First-principles data

Q: What does r2SCAN+rVV10 give for the reaction Si-N + HCl → Si-Cl + H-N of one molecule with one Si-N bond in Si52N56H16 supercell representing Si-rich amorphous SiN:H with 13 at% H (at one 1.76 Å bond picked for a low product, with the attacked Si bonded to 1 H, 2 N and 1 Si, and the leaving N to 3 Si at angles of 119° and 125° to the bond, at the transition state) (remark: the glass is a bond-switching model; the highest of 2 saddles; leaves out any barrier to the bond's final parting; a higher saddle may lie on the way)?
A: The partial charge of the attacked silicon from Bader analysis is 2.42 e, the Bader charge of the leaving nitrogen is -2.02 e, the partial charge (Bader) on the molecule's Cl is -0.75 e and the transferred-H Bader charge is 0.47 e.

Q: What does r2SCAN+rVV10 give for the reaction Si-O + NH3 → Si-NH2 + H-O of one molecule with one Si-O bond in non-crystalline Zn2SiO4 (at one Si–O bond, 1.6 Å long, picked to give a low transition state, the attacked Si bound to 4 O and the leaving O bound to 1 Si and 1 Zn at 109° to the bond, once reacted) (remark: a learned potential made the glass; other bonds change too)?
A: The partial charge of the attacked silicon from Bader analysis is 3.20 e, the Bader charge of the leaving oxygen is -1.25 e, the partial charge (Bader) on the molecule's N is -1.65 e and the transferred-H Bader charge is 0.60 e.